Computed values

## HfO2 in the antipolar Pbca structure, dual-substituted on the cation sublattice with 6.25% Y and 6.25% Ta, Hf28Y2Ta2O64 SQS supercell, one configuration, matched to the polar phase's (001) plane at +2% biaxial strain, own lowest-energy orientation
HSE06 on r2SCAN+rVV10 geometries results
remark: not checked against measurements
calculated bandgap (counting any defect levels): 5.3 eV